Calculated properties

According to r2SCAN, tetragonal Ca1 Ir1 O6 Sr2 [I4/m] has a mean local plus induced spin moment per Ir atom of 2.84 μB. According to r2SCAN+U, monoclinic Eu1 P1 Rb1 S4 [P21/m] has a mean local plus induced spin moment per Eu atom of 6.98 μB. According to r2SCAN+U, trigonal Ba1 F6 Mg1 V1 [P-31c] has a mean local plus induced spin moment per V atom of 3 μB. According to r2SCAN, NbFeSi [Pnma] has a mean local plus induced spin moment per Fe atom of 2.21 μB. At the r2SCAN+rVV10 level, tetragonal Cl12 Ge1 Rb4 Rh1 [P4/mmm] shows a mean local plus induced spin moment per Rh atom of 1 μB. At the r2SCAN level, Ta2Fe [P-3m1] (remark: With all its spins parallel, the crystal lies 11 meV per spin above this order in r2SCAN, which is far more than in the model. So its spins don't follow the model, and none of these values can be relied on) shows a mean local plus induced spin moment per Fe atom of 1.21 μB. According to r2SCAN, CsCr3V2Se8 [C2/m] has a mean local plus induced spin moment per V atom of 2 μB. According to r2SCAN, cubic Ni1 O12 Sb3 Sr4 [Im-3m] has a mean local plus induced spin moment per Ni atom of 1.57 μB.